First-principles data

We ran HSE06 on r2SCAN geometries on an O atom (bonded to 1 In and 2 Ga; 3.62 Å from the defect) at an O vacancy holding two H (charge +2; as one H on metal and a hydroxyl; the missing O was bonded to 1 In and 2 Ga; nearest metals Ga at 1.9 Å, In at 2.2 Å, Ga at 2.5 Å, Ga at 2.8 Å and Ga at 3.6 Å) in amorphous InGaO_x (In/Ga = 1/2) (remark: such values missed their lab check; a learned potential made the glass) and found that its C_Q(¹⁷O) is 4.89 MHz.